DFT results

## C5H5N3O [P-1]
DFT (LDA) results
remark: doubtful
hole mass (harmonic mean over directions): 2.312 m_e

## C6H6S6 [P21/c]
rVV10 results
hole mass (harmonic mean over directions): 3.489 m_e

## C6H10S2 [P21/c], +1.5% (001) biaxial strain, out-of-plane dimension fixed
r2SCAN+rVV10 results
hole mass (harmonic mean over directions): 1.609 m_e

## CdAlSbS [R3m]
DFT-r2SCAN results
hole mass (harmonic mean over directions): 0.227 m_e